Calculated properties

| compound | case | functional | remark | result |
|---|---|---|---|---|
| Mo(110) with a terrace F density of 0.9 per nm² | etch step *MoO2 + *F → MoO2F(g) (the Mo is an adatom, and takes F from the terrace), periodic surface cell, 1.12 nm² in area | RPBE//r2SCAN+rVV10 | not checked against measurements; the open-shell product is less sure | ΔE_rxn (to separated products) 3.42 eV; ΔE_des of the gaseous product 3.18 eV; energy cost of releasing the gaseous product from its lowest adsorbed form found 3.80 eV |
| elementary step SiF2I2* → SiF2I* + I* on the Ru/Si-terminated (110) surface of RuSi in the CsCl structure type | - | RPBE//rev-vdW-DF2 | not checked against measurements; an adsorbed state has a lower form, perhaps behind a barrier | surface reaction energy ΔE, each adsorbate in its own cell -1.75 eV |